First-principles data

Calculations on V_Cu^0 (next to 9 Al and 3 Mo) in NbMoCu2Al8 in P312 (36 atoms per supercell, pure elements as reference) with HSE06 (remark: doubtful: it includes the strain energy of another functional's geometry) yield a formation energy of 1.25 eV. Calculations on a neutral Ti-on-Si antisite (site 3 of 3) in Ti4Si3Ge in P2/m (32-atom cell, from the pure elements) with PET-OMat-S (machine-learned potential) yield a formation energy of 0.50 eV. Calculations on a neutral Si vacancy (site 6 of 6) in SnSi3C2Ge2 in P3m1 (48-atom cell, from the pure elements) with HSE06 (remark: doubtful: it includes the strain energy of another functional's geometry) yield a formation energy of 2.06 eV. Calculations on v_Zr^0 (site 2 of 2) in Hf3Zr4VN8 in R-3m (32 atoms per supercell, pure elements as reference) with r2SCAN yield a formation energy of 1.85 eV. With PBEsol, we obtain for a neutral N vacancy (site 5 of 5) in GaAl4N5 in Cm (50-atom cell, from the pure elements) a formation energy of 5.87 eV. Calculations on V_Hf^0 in HfTa5C6 in P-3m1 (48 atoms per supercell, pure elements as reference) with HSE06 (remark: doubtful: it includes the strain energy of another functional's geometry) yield a formation energy of 6.38 eV. Calculations on Co_Pt^0 (next to 6 Co, 2 Pt and 4 Ta) in TiTaCo4Pt2 in Pmm2 (32 atoms per supercell, pure elements as reference) with MACE-MPA-0 (machine-learned potential) yield a formation energy of 0.66 eV. Calculations on V_Sn^0 (next to 12 Cu and 4 Sn) in ScCu8Sn3 in P3m1 (36 atoms per supercell, pure elements as reference) with HSE06 (remark: doubtful: it includes the strain energy of another functional's geometry) yield a formation energy of -0.14 eV. Calculations on a neutral Pt vacancy in Ba2Pt6BSb in R-3m (30-atom cell, from the pure elements) with PBEsol (remark: doubtful: it relaxed to a cell whose proportions differ from the given one's by over 8%) yield a formation energy of 0.93 eV. With PBEsol, we obtain for V_Ir^0 (site 3 of 3) in WIr2Rh in Amm2 (32 atoms per supercell, pure elements as reference) a formation energy of 2.93 eV. With PET-OMat-S (machine-learned potential), we obtain for V_Cs^0 in CsLaIn2Br6 in R3 (40 atoms per supercell, pure elements as reference) a formation energy of 2.90 eV. With r2SCAN+rVV10+SOC, we obtain for Ta_Pd^0 in Ta2Pd in Fmmm (supercell of 27 atoms, under tantalum-rich conditions) (remark: doubtful: it includes the strain energy of another functional's geometry) a formation energy of 0.95 eV. Calculations on a neutral Ga vacancy (4-fold site) in La2Pd4Ga3Al in P-4m2 (30-atom cell, from the pure elements) with r2SCAN yield a formation energy of 1.89 eV. Calculations on V_O^0 (1-fold site) in KFeMo2O8 in P-3m1 (36 atoms per supercell, pure elements as reference) with PBEsol yield a formation energy of 4.11 eV. With r2SCAN+D3(BJ)-ATM, we obtain for V_Ga^0 in InGaSSe in C2/m (24 atoms per supercell, pure elements as reference) a formation energy of 3.19 eV. With PET-OMat-S (machine-learned potential), we obtain for S_Te^0 (site 2 of 2) in WMo3S4Te4 in P-6m2 (48 atoms per supercell, pure elements as reference) (remark: doubtful: it includes the strain energy of another functional's geometry) a formation energy of -1.28 eV.